## beta-carborundum, substitutional molybdenum on the carbon site (MoC)
r²SCAN with HSE06 band edges results
highest stable charge: 2 e
lowest stable charge: 0.00 e